[r²SCAN+rVV10] (1̄11) surface of β-ZrF₄, reaction Zr(OCH3)2* + F* + CH3OH(g) → Zr(OCH3)3* + HF(g) at a top Zr atom (originally bonded to 6 F), 1.80 nm² cell (remark: not checked against measurements; a state may be metastable): ligand uptake energy (negative = exothermic) = 0.41 eV